| formula | symmetry | case | theory | remark | result |
|---|---|---|---|---|---|
| amorphous SiO2 with 4.1 OH per nm² | - | Mo(CO)6 adsorbed on a full inhibitor layer of bis(dimethylamino)dimethylsilane (bound by SiMe2(NMe2)2 + H* → SiC4H12N* + C2H7N; 2.1 per nm²), less one molecule per cell,, 1.45 nm² cell | transition-state theory on optB88-vdW//r2SCAN+rVV10 | not checked against measurements; one patch of a glass that a learned potential made; the reference layer relaxed to a lower form; the slab has a lower form; with estimated vibrations | Arrhenius activation energy of molecular desorption (250 °C) 0.70 eV; log10 of the rate constant of molecular desorption in s⁻¹ (150 °C) 8.1; log10 of the rate constant of molecular desorption in s⁻¹ (250 °C) 9.7; log10 of the rate constant of molecular desorption in s⁻¹ (350 °C) 10.8 |
| gaseous aniline | - | N atom (bonded to 2 H and C), isolated molecule | r2SCAN+rVV10 | - | bond length N-H 1.01 Å; bond length N-C 1.39 Å |
| Ca adatom on the Si-terminated (0001) surface of R3̄m CaSi₂ | - | bulk-truncated surface, most stable termination | PBEsol + transition-state theory with r2SCAN vibrations | the same calculation in r2SCAN missed its lab check on pure metals' adatoms; this ideal face wouldn't be stable in equilibrium | log10 of the defect's own diffusion coefficient in cm²/s at 300 °C -5.9; log10 of the surface mass-transport diffusivity δD in cm³/s at 100 °C (stoichiometric crystal) -18.5; log10 of the surface mass-transport diffusivity δD in cm³/s at 300 °C (stoichiometric crystal) -15.9; log10 of the surface mass-transport diffusivity δD in cm³/s at 400 °C (stoichiometric crystal) -15.1 |
| Ir | Fm3̄m | freestanding 1.22-nm-diameter nanowire oriented along the [111] direction, 55 atoms per period | r²SCAN | not checked against measurements | excess energy over the bulk crystal (0 K) 0.944 eV/atom; excess energy per nominal surface area (0 K) 3.24 J/m² |